Within rev-vdW-DF2, the dissociation of Ta(N(CH$_3$)$_2$)(NH$_2$)* into Ta(NH$_2$)* and N(CH$_3$)$_2$* on N-terminated ε-TaN(10$\bar{1}$1) is found to have a Ta–N distance in the transition state, breaking bond of 2.79 Å, an imaginary frequency of the transition state (magnitude, rigid slab) of 139 cm-1, a net atomic Bader charges summed over the adsorbate in the transition state of 0.29 e and a zero-point energy correction to the forward activation energy of -0.06 eV.